BiSbO$_2$Se (Cmmm) ((001) in-plane biaxial strain of -0.75%) was studied in DFT (r2SCAN), where its a equals 5.364 Å, its b-axis lattice constant equals 12.07 Å, its c-axis length equals 5.457 Å, its density ρ equals 8.306 g/cm³, its average nearest-neighbour interatomic distance equals 2.430 Å and its shortest center-to-vertex distance in the Bi coordination polyhedron equals 2.360 Å.
ReS6Se2Ta3 (Imm2, #44) (biaxial ε∥ = +3%, (010) plane) was studied in r2SCAN+D3(BJ), where its a equals 3.392 Å, its b-axis lattice constant equals 24.60 Å, its c-axis length equals 5.871 Å, its density ρ equals 7.317 g/cm³, its average nearest-neighbour interatomic distance equals 2.476 Å and its shortest center-to-vertex distance in the Ta coordination polyhedron equals 2.467 Å.
SnGe (P$\bar{6}$m2) was studied in DFT (PBEsol), where its a equals 4.306 Å, its c-axis length equals 7.105 Å, its density ρ equals 5.571 g/cm³ and its average nearest-neighbour interatomic distance equals 2.559 Å.
Within hybrid DFT (HSE06), SrCaSnPbTe4 (P2/m) (+2% uniaxial strain along [010]) is found to have an a of 7.927 Å, a b-axis lattice constant of 4.685 Å, a c-axis length of 7.970 Å, a density ρ of 5.749 g/cm³, an average nearest-neighbour interatomic distance of 3.229 Å and a shortest center-to-vertex distance in the Pb coordination polyhedron of 3.292 Å.